Ag on S's site in free-standing monolayer 2H-WS2
functional: HSE06 hybrid DFT
remark: a lower bound, as the guest's own compounds aren't counted; not checked against measurements
formation energy when neutral (W-rich, with Ag from fcc Ag): 2.32 eV
formation energy when neutral (S-rich, with Ag from fcc Ag): 3.69 eV